DFT results

When an O atom (bonded to 2 In and 2 Zn at 1.94 to 2.41 Å) in amorphous In-Zn-O with In:Zn = 1:2 (quenched structure 4, no defects) is calculated with HSE06 on r²SCAN geometries (remark: such values missed their lab check; a learned potential made the glass), the ¹⁷O quadrupole coupling C_Q (eQV_zz/h) is -2.55 MHz.
When an O atom (bonded to 3 In and 1 Zn; 3.05 Å from the defect) at an O vacancy holding one H (charge +1; as H on metal; the missing O was bonded to 2 In and 2 Zn; nearest metals Zn at 1.9 Å, In at 2.1 Å, Zn at 2.6 Å, In at 3.0 Å and In at 3.6 Å) in amorphous In-Zn-O with In:Zn = 1:1 is calculated with DFT-r2SCAN (remark: such values missed their lab check; a learned potential made the glass; the sign means little, as η is near 1), the ¹⁷O quadrupole coupling C_Q (eQV_zz/h) is 3.65 MHz and the electric-field-gradient (EFG) asymmetry η is 0.95.